DFT results

According to DFT (r2SCAN), intermetallic Y5Rh3 (P-1) has a density of electronic states at ε_F of 0.75 per eV per atom. According to DFT (r2SCAN), LaAu4Ge2 (Cmmm) has a hyperbolic window width of 0.00 eV and an average interband ε₂ between 800 and 2500 nm of 32. At the DFT (r2SCAN) level, strontium platinum silver silicide (Sr2Pt3AgSi4) (P-4m2) shows an E_form of -0.8 eV atom⁻¹. At the DFT (r2SCAN) level, Ta2Co3Au2 (R-3m) shows a cell volume per atom of 15 Å³/atom. According to DFT (r2SCAN), intermetallic Pt8Cu2In (C2/m) has an average net Bader charge per Pt atom of -0.25 e, an average net Bader charge per Cu atom of 0.44 e and an average net Bader charge per In atom of 1.14 e. At the hybrid DFT (HSE06) level, InRuSbO6 (P4_2nm) shows a calculated VBM–CBM gap of 2.3 eV. At the DFT (r2SCAN) level, magnesium palladium gallium silicide (Mg2Pd5GaSi2) (P4/mbm) shows a NN Pd–Si separation of 2.40 Å, a NN Pd–Ga separation of 2.66 Å and a NN Mg–Si separation of 2.72 Å. At the DFT (r2SCAN) level, intermetallic InGa3Bi (C2/m) shows a stiffness matrix element C46 of 13.4 GPa. At the DFT (r2SCAN) level, Y4PtS2 (Cmcm) shows an Y 4d electron count per atom (filled states) of 2.1, a centre of gravity of the occupied Y 4d states with respect to the Fermi energy of -2.61 eV, a Pt 5d electron count per atom (filled states) of 8.9, a centre of gravity of the occupied Pt 5d states with respect to the Fermi energy of -3.37 eV, a S 3p electron count per atom (filled states) of 4.6 and a centre of gravity of the occupied S 3p states with respect to the Fermi energy of -5.15 eV. According to DFT (r2SCAN), layered perovskite Na2Eu2Ti3O10 has an average interband ε₂ between 800 and 2500 nm of 2.8. According to DFT (r2SCAN), ZnGe2F6 (C2/c) has an effective electron mass at 20° to the ab-plane normal of 1.3 m₀, an electron effective mass along the b axis of 2.2 m₀ and an electron mass 20° off the a-axis of 5.2 m₀. At the DFT (r2SCAN) level, calcium scandium hydride (CaScH5) (C2/c) shows a Sc 3d electron count per atom (filled states) of 1.7, an occupied Sc 3d band center relative to the valence band maximum of -2.13 eV, a H 1s electron count per atom (filled states) of 1.4 and an occupied H 1s band center relative to the valence band maximum of -2.67 eV.